Calculated properties

At the PET-OMat-S+D3(BJ) (machine-learned potential) level, trigonal HfTiS<sub>4</sub> in P3m1 shows a second-order elastic constant C<sub>44</sub> of 8.95 GPa and a Voigt-Reuss-Hill Poisson ratio ν<sub>VRH</sub> of 0.257.
According to PET-OMat-S (machine-learned potential), rhombohedral Li<sub>3</sub>Ru<sub>3</sub>PdO<sub>8</sub> in R-3m has a second-order elastic constant C<sub>44</sub> of 22.19 GPa, a Voigt-Reuss-Hill Poisson ratio ν<sub>VRH</sub> of 0.390, a longitudinal sound speed in the polycrystalline material of 4.718 km/s, a polycrystalline shear wave velocity of 2.001 km/s and a Debye temperature derived from elastic moduli of 308.8 K.
At the MACE-MPA-0 (machine-learned potential) level, rhombohedral Co<sub>3</sub>PtSi<sub>4</sub> in R3 shows a second-order elastic constant C<sub>44</sub> of 74.37 GPa.
At the PET-MAD-S 1.6 (machine-learned potential) level, TaRu11 in R32 shows a second-order elastic constant C<sub>44</sub> of 118.9 GPa.